amorphous SiO2 surface with an OH density of 4.1 nm⁻², reaction BuNH2 → C4H10N* + H* (by N-H scission, opening one of the surface's Si-O bonds; BuNH2 = butylamine), surface cell area 1.45 nm², p = 10 Pa by transition-state theory on optB88-vdW//r2SCAN+rVV10 (remark: r2SCAN+rVV10 missed its lab check on sticking probabilities; one patch of a glass that a learned potential made; the product can fall back, so it assumes a further step that takes 1 s; the slab has a lower form; with estimated vibrations) => log10 of net reaction events per site per second at 150 °C, disregarding competing reactions -10.4, log10 of net reaction events per site per second at 250 °C, disregarding competing reactions -8.8, log10 of net reaction events per site per second at 350 °C, disregarding competing reactions -9.5, log10 of net reaction events per site per second at 450 °C, disregarding competing reactions -10.2